formula	space group	case	theory	remark	result
IrRh2In3	Cmmm	(010) surface, 19.7 Å slab	HSE12s	doubtful: it includes the strain energy of another functional's geometry	surface energy σ 1.5 J/m^2
MnV2O4	I41/amd	Co substituting for V, 1 in 8	r²SCAN+rVV10	not the ground state; doubtful: the cells may differ in a second way, such as a distortion that only some of them made, so their differences needn't come from the stated change	electronic DOS in a window of about ±0.4 eV centered on the Fermi energy 0.368 states/eV per atom
RbMgCrBr6	-	(11-20) film, about 10 Å thick, with I for the outermost Br	WC	-	EA 5.3 eV
VIrCuGa	F-43m	-	HSE06	doubtful: it includes the strain energy of another functional's geometry	formation energy per atom -0.4 eV/atom